Calculated properties

At the r²SCAN molecular dynamics level, a PKA on the As sublattice of GaInAs2 (CuAu-type ordered zinc blende, 2 Ga + 2 In nearest neighbours, 144-atom supercell, 0 K, PKA along [0.53 -1 -0.79], 57° from the nearest bond, impact parameter 1.5 Å to the In atom 4.7 Å ahead along the path) (remark: not checked against measurements) shows a threshold displacement energy (for any lasting damage) of 11.4 eV and a threshold displacement energy (for a Frenkel pair, not necessarily of the struck atom) of 11.4 eV.